Computed values

Crystal, Space group, Case, Functional, Remark, Result, expt.
SnHf2S3Se3, P3m1, "Sn-site Pb, sublattice concentration 1/4", HSE06+D3(BJ), doubtful: it includes the strain energy of another functional's geometry, energy of substitution 1.59 eV, -
delafossite AlCuO2, R-3m, "Cu-site Ta, with 11.1% tantalum", r²SCAN+D3(BJ)-ATM, -, M_tot per cell 2 μB; largest single-site spin moment (m_max) 0.578 μB, -
(110)-oriented Cu2CoRu surface, P4/mmm, 7.1-Å-thick slab, HSE06, doubtful: it includes the strain energy of another functional's geometry, γ_surf 1.63 J m⁻², -
zinc-blende ZnSe, F-43m, "Sn substituting for Se, 1 in 16", HSE06, doubtful, calculated largest energy gap near the Fermi level 1.132 eV; M_tot per cell 0.250 μB; largest single-site spin moment (m_max) 0.068 μB, "undoped ZnSe (F-43m): band gap = 2.67 eV (300 K, direct)"
(010)-oriented BaO3 surface, Aea2, 7.1-Å-thick slab, optB88-vdW, -, γ_surf 0.54 J m⁻², -
(100)-oriented FeHfGe surface, P4/nmm, 9.6-Å-thick slab, PBEsol, -, mean nearest-neighbor separation 2.472 angstrom; film thickness measured between the outermost atomic centers 7.894 angstrom; minimum interatomic distance 2.379 angstrom, -
WMn3O6, R-3, "neutral antisite Mn on the W sublattice (site 1 of 2), 40 atoms per supercell, pure elements as reference", r2SCAN, not the ground state, formation enthalpy 1.14 eV, -
Ga2Mo2Hf, -, "slab cut parallel to the (100) plane, approximately 10 Å thick, indexed in the ordered unit cell, with In on the outermost Ga sites", BEEF-vdW, -, density of states within about 0.2 eV of the Fermi energy 0.789 states/eV per atom, -
Sn4GeSe5, I4, "Ge-site Pb, sublattice concentration 1/4", r2SCAN, -, energy of substitution -1.04 eV, -
B3PN2, Cmcm, -, rev-vdW-DF2, -, formation energy -0.65 eV/atom, -
In2Te, C2/m, "(001) surface, 12.4 Å film", MACE-MPA-0 (machine-learned potential), "doubtful: the cells may differ in a second way, such as a distortion that only some of them made, so their differences needn't come from the stated change", γ_surf 0.01 J m⁻², -
Sn3Au3Sr, Pmmn, "neutral Au-site vacancy (6-fold site), 28-site supercell", TM, -, density of states within about 0.4 eV of the Fermi energy 0.350 states/eV per atom, -
In3GaSe4, Cm, -, HISS+SOC, -, average electron effective mass 0.14 m0, -
AgPt2, -, "slab cut parallel to the (11-20) plane, ~12 Å thick ({110} of the parent cubic lattice), outermost Ag replaced by Au", optPBE-vdW, -, density of states within about 0.2 eV of the Fermi energy 1.168 states/eV per atom, -
NiCo2Rb2S4, Fmmm, "Ni-site Pd, sublattice concentration 1/4", r2SCAN, -, energy of substitution 0.15 eV, -
ZrHfN2, C2/m, -, r2SCAN, -, density of states within about 0.2 eV of the Fermi energy 0.242 states/eV per atom, -
1T-TiS2, P-3m1, "Br substituting for S, 1 in 18", optB88-vdW, doubtful: it includes the strain energy of another functional's geometry, energy of substitution -0.37 eV, -
BaPd2InGe, P4/nmm, "(100) surface, 6.7 Å film", PBEsol, -, γ_surf 0.82 J m⁻², -
InGaSSe, P3m1, "sheet, 4 layers", r²SCAN+D3(BJ)-ATM, doubtful, CBM depth below vacuum 4.50 eV, -
Cd2Sn2P3Sb, C2, "Si substituting for P (site 2 of 2), 1 in 12", r²SCAN+D3(BJ)+SOC, doubtful: it includes the strain energy of another functional's geometry, energy of substitution 1.44 eV, -
(10-10)-oriented Pt2V3Nb3 surface, R32, 4.0-Å-thick slab, PBEsol, -, E_vac − EF 4.01 eV, -
CaAg4P2, Cmmm, "neutral Ca interstitial, 35-atom cell", LDA, -, density of states within about 0.4 eV of the Fermi energy 0.246 states/eV per atom, -
InFrO2, I-42d, "neutral In-site vacancy, 32 atoms per supercell, pure elements as reference", HSE06, doubtful: it includes the strain energy of another functional's geometry, formation enthalpy 8.38 eV, -
HgMgSe2, Pmn2_1, "neutral Se-site vacancy (next to 3 Hg and 1 Mg), 32-site supercell", r2SCAN, -, average outward relaxation of the first-neighbor shell around the defect -0.167 angstrom; displacement d_max of the most displaced host atom 0.819 angstrom, -
Al3Ni2Co, P4/mmm, "neutral antisite Co on the Al sublattice (site 2 of 3), 48-site supercell", PBEsol, -, average outward relaxation of the first-neighbor shell around the defect -0.018 angstrom; displacement d_max of the most displaced host atom 0.064 angstrom, -
(10-10)-oriented InHf5 surface, P-62m, 4.7-Å-thick slab, LDA, -, E_vac − EF 3.14 eV, -
Mg4YAu5, P4/mmm, "Cd substituting for Mg (next to 8 Au and 6 Mg), 1 in 16", r²SCAN+SOC, doubtful: it includes the strain energy of another functional's geometry, energy of substitution 0.76 eV, -
Ni9RhFe2, P4/mmm, -, PBEsol+DMFT, -, maximum dynamically screened moment of a d shell in the paramagnetic state 2.542 μB; largest instantaneous d-shell moment m_inst 2.759 μB, -
Ga2Ag3Sr, P6/mmm, -, TM, -, density of states within about 0.4 eV of the Fermi energy 0.458 states/eV per atom, -
NbBiMnO5, P1, -, TASK, -, largest single-site spin moment (m_max) 4.625 μB, -
(010)-oriented Pb5SSe2Te2 surface, I4mm, 9.3-Å-thick slab, GAM, -, CBM depth below vacuum 3.52 eV, -
Co4MnGe6, I-42m, -, PBEsol, without LO-TO splitting, highest optical phonon frequency at Γ 351 cm⁻¹, -